DFT results

OH/H-terminated Si(100)-(2×1) (one of each per dimer, all OH on the same side of the dimer row), Mg atom (bonded to 10 C, and to O of the surface) of intact adsorbed MgCp2, adsorbed at a surface density of 0.85 × 10¹⁴ per cm² | PBEsol ΔSCF on r²SCAN+rVV10 geometries (remark: not checked against measurements) | core-level Mg 2p3/2 binding-energy shift (relative to Mg bonded to 10 C in gaseous MgCp2) -1.34 eV
loss of one H atom from adsorbed CH3CNHCH2 to the Ru(10-15) surface, leaving CH3CNHCH* and H* | harmonic transition-state theory on rev-vdW-DF2 (remark: this method missed its lab check on barriers) | log10 of the forward rate constant in s⁻¹ (200 °C) 9.4 | log10 of the forward rate constant in s⁻¹ (300 °C) 10.1 | log10 of the forward rate constant in s⁻¹ (400 °C) 10.6 | log10 of the backward rate constant in s⁻¹ (300 °C, per site at unit coverages) 6.3
Ta in place of one Al atom 5.8 Å below the Al-terminated RuAl(100) surface | BEEF-vdW on rescaled rev-vdW-DF2 geometries (remark: the same calculation in rev-vdW-DF2 missed its lab check on pure metals) | substitution energy (Ta taken from solid Ta, Al returned to solid Al) -0.43 eV
rhombohedral bismuth(III) telluride (space group R-3m, No. 166), substitutional As on the Te site, occupying the 6c position, with site-to-neighbor distances to 3 Bi and 2 Te averaging 3.36 Å | HSE06 (remark: this method missed its lab check) | highest stable charge 0.00 e | lowest stable charge -1 e
oxygen interstitial close to the amorphous Al2O3/amorphous InGaZnO4 interface, site in a-InGaZnO4 at 2.3 Å from interface no. 1, bound to 2 O in the +2 state and to 2 Ga plus 1 Zn in the -2 state, Fermi energy at the a-InGaZnO4 valence band edge, vs. O2 molecules | r²SCAN (remark: one site in one model; the defect moves or rebonds away from this site; not converged with the cell's size; not checked against measurements) | formation energy (charge -1) 1.32 eV
gaseous InH2I⁻, doublet, anion of: dihydridoiodoindium | ωB97X-D3(BJ) | harmonic wavenumber (mode 1 of 6 in ascending order) 155 cm-1 | harmonic wavenumber (mode 2 of 6 in ascending order) 401 cm-1 | harmonic wavenumber (mode 3 of 6 in ascending order) 490 cm-1 | harmonic wavenumber (mode 4 of 6 in ascending order) 605 cm-1 | harmonic wavenumber (mode 5 of 6 in ascending order) 1590 cm-1 | harmonic wavenumber (mode 6 of 6 in ascending order) 1597 cm-1
α-quartz SiO2(0001) with a geminal silanol density of 9.7 nm⁻², W atom (in C12H31N4W; bonded to 4 N, and to O of the surface) of reacted W(NtBu)2(NMe2)2 (turned into C12H31N4W (with H from the slab, on O)), adsorbed at a surface density of 0.70 × 10¹⁴ per cm² | r²SCAN ΔSCF on r²SCAN+rVV10 geometries (remark: its lab check passed, but had no case like this; its calibration, in a metal, may not carry over; other products may be lower; less sure for a transition metal in a compound) | core-level W 4f7/2 binding energy (from the vacuum level of the adsorbate-free surface, calibrated to one measured line) 38.65 eV
C2H2 adsorbed on Rh(111) already carrying 11.9 O adatoms per square nanometre, lateral cell area: 1.01 nm² | rev-vdW-DF2 (remark: the layer rearranges into a higher form than its reference, and a lower one may exist) | shortest bond from adsorbate C to surface Rh 2.02 Å | C-H bond length within the adsorbate 1.09 Å | C-C bond length within the adsorbate 1.38 Å